| formula | space group | case | theory | remark | energy of formation [eV/atom] |
|---|---|---|---|---|---|
| HfMoN | I-4m2 | - | r²SCAN | - | -0.89 |
| AgCl4Cu3 | P-43m | - | PET-OMAD-S+D3(BJ) (machine-learned potential) | - | -0.36 |
| NbSTe | P3m1 | P3m1 atomic arrangement with 20% mixed pairs | PET-MAD-S 1.6 (machine-learned potential) | doubtful: it includes the strain energy of another functional's geometry | -0.84 |
| Na4BN2Cl | P4/mmm | - | PBEsol | - | -0.70 |
| GaAlN2 | Pmn21 | - | PBEsol | - | -1.07 |
| SSeTe2Zn4 | P2/m | - | MACE-MPA-0 (machine-learned potential) | - | -0.30 |
| HfZr4C2P3 | R-3m | - | SevenNet-0 (machine-learned potential) | - | -1.17 |
| STl | I4/mcm | - | PBE | - | -0.09 |
| GeO4Sn | Pnc2 | - | PBEsol | - | -1.66 |
| CaO4Sn2Zn | I4mm | - | PBE+D3 | - | -1.53 |
| SeTe7W4 | Pm | - | rev-vdW-DF2 | - | -0.11 |
| Ba2O6SnTi | Fm-3m | - | RPBE | - | -2.42 |
| AuCuSn2 | P3m1 | - | PBEsol | - | -0.15 |
| Na3LiCl4 | P-43m | - | MS2 | - | -1.88 |
| Al2As3GaInSb | P1 | - | r²SCAN | - | -0.43 |
| Cd3Mg4O7 | R-3m | - | PBEsol | doubtful: it includes the strain energy of another functional's geometry | -1.99 |